Calculated properties

Ta₂TiMoSi₄ [Pmm2, No. 25] / r2SCAN+SOC / mean atomic volume 15.3 Å³ per atom